First-principles data

MoNbCo$_2$S$_6$ (No. 156)
functional: r2SCAN+rVV10
mean atomic volume: 17 Å³ per atom